Simulation summary

We ran PW6B95-D3(BJ)//ωB97X-D3(BJ) on the gas-phase ligand-exchange reaction TiHCl3 + AlH3 → TiH2Cl2 + AlH2Cl (remark: not checked against measurements) and found that its reaction enthalpy at 298 K is 34.3 kJ/mol.
We ran ωB97M-V//ωB97X-D3(BJ) on the gas-phase oxidative addition RhCp + HBr → RhHCpBr (remark: this method missed its lab check on transition metals' reaction enthalpies) and found that its reaction enthalpy at 298 K is -192.0 kJ/mol, its Gibbs energy of reaction at 100 °C and 1 bar is -140.0 kJ/mol, its Gibbs energy of reaction at 200 °C and 1 bar is -125.5 kJ/mol, its Gibbs energy of reaction at 300 °C and 1 bar is -110.9 kJ/mol and its Gibbs energy of reaction at 400 °C and 1 bar is -96.3 kJ/mol.